DFT results

| formula | system | method | remark | ¹⁷O NMR quadrupolar coupling parameter C_Q [MHz] |
|---|---|---|---|---|
| a-InGaZnO$_4$ at a low density of 5.53 g/cm³ | O atom (bonded to 1 In, 1 Ga and 1 Zn; 2.74 Å from the defect) at an O vacancy (charge 0; the missing O was bonded to 1 In, 1 Ga and 2 Zn; nearest metals Ga at 1.6 Å, Zn at 1.8 Å, In at 2.2 Å, Zn at 2.6 Å and Ga at 3.5 Å) | HSE06 on r²SCAN geometries | such values missed their lab check; a learned potential made the glass; the sign means little, as η is near 1 | 4.54 |